DFT results

We ran HSE06 hybrid DFT on Se7 Sn4 Sr3 (space group P1, triclinic) and found that its calculated electronic band gap is 1.18 eV. We ran r²SCAN+rVV10 on TlInBr4Cl2 (space group C2) and found that its calculated electronic band gap is 2.04 eV.